{"formula": "La2MgAg4Ga3", "sg": "P-4m2", "xc": "DFT (r2SCAN)", "interband ε2 (0.5 eV)": 97, "interband ε2 (0.75 eV)": 45, "interband ε2 (1 eV)": 27, "interband ε2 (1.25 eV)": 21, "interband ε2 (1.5 eV)": 14, "interband ε2 (2 eV)": 14}
{"formula": "Ba4AuBi2As2", "sg": "#12", "xc": "r2SCAN+rVV10", "interband ε2 (0.5 eV)": 0.15, "interband ε2 (0.75 eV)": 1.2, "interband ε2 (1 eV)": 3.1, "interband ε2 (1.25 eV)": 5.9, "interband ε2 (1.5 eV)": 9.5, "interband ε2 (2 eV)": 11}